Ba2SrPt2 (space group C2/m) | r2SCAN | interband imaginary permittivity ε″ at 3 eV 9.0 | interband imaginary permittivity ε″ at 5 eV 4.6
C₄KO₁₂Tl₃ (space group R32, rhombohedral) | r2SCAN | interband imaginary permittivity ε″ at 3 eV 1.5 | interband imaginary permittivity ε″ at 5 eV 0.98
Ti₂VZn (space group P4/mmm, tetragonal) | r2SCAN | interband imaginary permittivity ε″ at 0.5 eV 72 | interband imaginary permittivity ε″ at 0.75 eV 44 | interband imaginary permittivity ε″ at 1 eV 24 | interband imaginary permittivity ε″ at 1.25 eV 23 | interband imaginary permittivity ε″ at 1.5 eV 24 | interband imaginary permittivity ε″ at 2 eV 18
Ca₂Cu₄Ga₅ (space group Immm, orthorhombic) | r2SCAN | interband imaginary permittivity ε″ at 0.5 eV 62 | interband imaginary permittivity ε″ at 0.75 eV 55 | interband imaginary permittivity ε″ at 1 eV 45 | interband imaginary permittivity ε″ at 1.25 eV 34 | interband imaginary permittivity ε″ at 1.5 eV 23 | interband imaginary permittivity ε″ at 2 eV 18
HoCu2In (space group Fm-3m) | r2SCAN | interband imaginary permittivity ε″ at 0.5 eV 16 | interband imaginary permittivity ε″ at 0.75 eV 18 | interband imaginary permittivity ε″ at 1 eV 27 | interband imaginary permittivity ε″ at 1.25 eV 23 | interband imaginary permittivity ε″ at 1.5 eV 19 | interband imaginary permittivity ε″ at 2 eV 16
Ca₂IrZn₇ (space group P4̄m2, tetragonal) | r2SCAN | interband imaginary permittivity ε″ at 0.5 eV 93 | interband imaginary permittivity ε″ at 0.75 eV 71 | interband imaginary permittivity ε″ at 1 eV 54 | interband imaginary permittivity ε″ at 1.25 eV 30 | interband imaginary permittivity ε″ at 1.5 eV 20 | interband imaginary permittivity ε″ at 2 eV 12
RhPt6Au (space group P4/mmm) | r2SCAN | interband imaginary permittivity ε″ at 0.5 eV 104 | interband imaginary permittivity ε″ at 0.75 eV 120 | interband imaginary permittivity ε″ at 1 eV 76 | interband imaginary permittivity ε″ at 1.25 eV 48 | interband imaginary permittivity ε″ at 1.5 eV 33 | interband imaginary permittivity ε″ at 2 eV 23
CoPdV₆ (space group Pm3̄, cubic) | r2SCAN | interband imaginary permittivity ε″ at 0.5 eV 115 | interband imaginary permittivity ε″ at 0.75 eV 82 | interband imaginary permittivity ε″ at 1 eV 65 | interband imaginary permittivity ε″ at 1.25 eV 66 | interband imaginary permittivity ε″ at 1.5 eV 56 | interband imaginary permittivity ε″ at 2 eV 35